[HSE06 + transition-state theory with a kT/h prefactor] regular In–O bond near the amorphous Al2O3/bixbyite In2O3(001) heterojunction, 0.3 Å into the amorphous Al2O3 from interface 1, total charge 0, reaction: In-O + H2 → In-H + H-O (remark: one path at one site in one model; the bonds that change differ from those named; not checked against measurements): lg(kf/s⁻¹), ZPE-corrected, at 125 °C = 10.8, lg(kf/s⁻¹), ZPE-corrected, at 400 °C = 11.9
[ωB97M-V/C-PCM//B3LYP-D4] aqueous-phase rupture of the Ge–O linkage in Ge(OH)3-OSi(OH)3, a cluster mimicking the oxide on SiGe, by the HF2⁻ anion, 3 added explicit waters, c(etchant) = 1 mol/L, along the associative path (remark: this method missed its lab check): Gibbs free energy of association of the separated reactants into the reactant complex at 25 °C = 2.7 kJ mol⁻¹, ΔG of TS1 for Ge-F bond formation at 25 °C with respect to the separate reactants = 8.4 kJ mol⁻¹, free energy ΔG of the reaction intermediate referenced to infinitely separated reactants (adduct, 25 °C) = -5.7 kJ mol⁻¹, G_rel of transition state 2 (H transfer and Ge–O bond rupture, 25 °C, zero at the isolated reactants) = 13.8 kJ mol⁻¹, ΔG(separated reactants → product complex) at 25 °C = -21.9 kJ mol⁻¹
[PBEsol ΔSCF on r2SCAN+rVV10 geometries] fluorinated monoclinic ZrO2(-111), with 18.0 F per nm², surface F atom (bonded to Zr; level with the surface's top heavy atom; one of 3 alike) (remark: its lab check passed, but had no case like this; the surface is metastable, as it has a lower form): F 1s ionization potential (IP, relative to vacuum, aligned to one experimental line) = 690.83 eV
[rev-vdW-DF2] reaction IrCl(CO)3(g) + 1/6 B2H6(g) → Ir(s) + 1/3 BCl3(g) + 3 CO(g) + 1/2 H2(g) (remark: this method missed its lab check, putting depositions too far uphill): ZPE-uncorrected reaction energy (electronic energies only) = 1.47 eV, ΔG_rxn (200 °C, each gas at 1 bar) = -0.42 eV, ΔG_rxn (300 °C, each gas at 1 bar) = -0.76 eV, ΔG_rxn (400 °C, each gas at 1 bar) = -1.11 eV